DFT results

At the LAK on r2SCAN geometries level, an O atom (bonded to 3 Ga; 2.87 Å from the defect) at an O vacancy (charge +2; the missing O was bonded to 1 In, 2 Ga and 1 Zn; nearest metals Ga at 1.9 Å, Ga at 2.2 Å, Zn at 2.3 Å, In at 2.7 Å and Ga at 3.0 Å) in amorphous phase of In-Ga-Zn-O with 2:3:1 cation stoichiometry (remark: such values missed their lab check; a learned potential made the glass) shows a quadrupole coupling C_Q of ¹⁷O of 5.36 MHz.
According to r2SCAN + T-matrix and Boltzmann transport, P at an interstitial site in zinc blende BAs (charge state -1, free-carrier scattering neglected, defect concentration 1 × 10²⁰ cm⁻³) (remark: this method missed its lab check on dopants that give free carriers) has a mean phonon-defect scattering rate from the force-constant change alone (1.5 THz) of 0.36 ns⁻¹, a mean phonon-defect scattering rate from the force-constant change alone (2 THz) of 1.3 ns⁻¹, a mean phonon-defect scattering rate from the force-constant change alone (3 THz) of 16 ns⁻¹, a mean phonon-defect scattering rate from the force-constant change alone (4 THz) of 93 ns⁻¹, a mean phonon-defect scattering rate from the force-constant change alone (6 THz) of 73 ns⁻¹ and a mean phonon-defect scattering rate from the force-constant change alone (8 THz) of 76 ns⁻¹.
At the DD-PBE0 on HSE06 geometries level, substitutional Zn complexed with F at an interstitial site in diamond cubic Si in Fd$\bar{3}$m, No. 227 (charge +1, spin 1, about Cs symmetry, nucleus: Si with 3 Si at 2.32 to 2.34 Å and 1 Zn at 2.44 Å, with the most spin) (remark: the ground state is unsure; not fully relaxed; sensitive to the k-mesh; the isotropic part lacks core polarization) shows an isotropic ²⁹Si hyperfine coupling a of -17.3 MHz and an axial ²⁹Si hyperfine coupling b (A∥ = a + 2b) of -14.2 MHz.
At the PBE0-D3(BJ)//ωB97X-D3(BJ) level, the gas-phase dissociative ionization e⁻ + TaHF4 → TaHF3⁺ + F + 2 e⁻ (remark: not checked against measurements) shows a thermochemical threshold energy at 0 K of 13.59 eV.
At the HSE06 (partly with r2SCAN force constants) + T-matrix and Boltzmann transport level, Si on B's site in zinc-blende BP in F-43m (charge +1, no free-carrier scattering, 1e20 defects/cm³) (remark: the same calculation in r2SCAN missed its lab check on dopants that give free carriers) shows a lattice thermal conductivity at 300 K (free paths limited by boundaries to 20 nm) of 29.7 W/(m K), a lattice thermal conductivity at 300 K (free paths limited by boundaries to 100 nm) of 74.8 W/(m K) and a lattice thermal conductivity at 300 K (free paths limited by boundaries to 1000 nm) of 164 W/(m K).
At the r2SCAN+SOC + Boltzmann transport level, CrB-type HfAl in Cmcm (remark: the same calculation in r2SCAN missed its lab check) shows a phonon-limited resistivity at 373 K (along a) of 18.8 μΩ cm, a phonon-limited resistivity at 373 K (along b) of 53.7 μΩ cm, a phonon-limited resistivity at 373 K (along c) of 46.5 μΩ cm and a phonon-limited resistivity at 373 K (averaged over directions) of 32.2 μΩ cm.
According to r2SCAN+rVV10, AlN (wurtzite), Mg content 16.7% and Ti content 16.7% of cation sites ((0001) film, 0% epitaxial strain, one Al$_{32}$Mg$_8$Ti$_8$N$_{48}$ SQS supercell) has a volume per cation site of 21.99 Å³, a c/a ratio of 1.571, a mean internal parameter u of 0.3866 and a mean in-plane stress (positive if tensile) of 0.0 GPa.
At the binary-encounter-Bethe (BEB) theory on Hartree-Fock orbitals with an ωB97M-V threshold level, gaseous TaO2F (name: fluorodioxotantalum) (remark: not checked against measurements; Hartree-Fock's electronic state may differ from DFT's) shows a peak total electron-impact ionization cross section of 7.63 Å² and an electron energy at the peak of the ionization cross section of 98 eV.
According to transition-state theory on r2SCAN+rVV10, tetrakis(tert-butoxo)hafnium adsorbed on a full inhibitor layer of acetic acid (bound by AcOH → C2H3O2* + ½ H2; 7.4 per nm²), less one molecule per cell, on pristine W(110) (surface cell area 1.48 nm², p = 10 Pa) (remark: not checked against measurements; with estimated vibrations) has a log10 of the equilibrium fractional coverage by the intact molecule, ignoring reactions (250 °C) of -11.7.
At the ωB97X-D3(BJ) level, the gas-phase protolysis Pt(MeCp)(CH3)3 + N2H4 → Pt(NH2NH)(MeCp)(CH3)2 + CH4 shows a Pt-N distance (new bond in the first product) of 2.01 Å, a Pt-N Mayer bond order (new bond in the first product) of 0.90, a Hirshfeld charge on the Pt in the first product of 0.51 e, a H-C distance (new bond in the second product) of 1.10 Å and a H-C Mayer bond order (new bond in the second product) of 1.00.
According to scalar-relativistic r2SCAN, an isolated pair of neutral Kr and Rb atoms (lowest electronic state found, relative to the separate atoms) (remark: not checked against measurements) has an interaction energy (0.3 Å apart) of 8500.1 eV, an interaction energy (0.35 Å apart) of 5751.6 eV, an interaction energy (0.4 Å apart) of 3983.5 eV, an interaction energy (0.45 Å apart) of 2868.7 eV, an interaction energy (0.5 Å apart) of 2144.4 eV and an interaction energy (0.6 Å apart) of 1164.8 eV.
At the r2SCAN+rVV10 level, polar orthorhombic (Pca21) ZrO2 with Ge on 6.25% of the cation sites ((001) film at +2% biaxial strain, one quasi-random Zr30Ge2O64 cell, uniform polarization reversal through the tetragonal structure) (remark: not checked against measurements) shows an energy of the reversed state relative to the start, with the dopants left in place of 8.6 meV per formula unit and a spontaneous polarization (half the charge switched along c) of 34.8 μC/cm².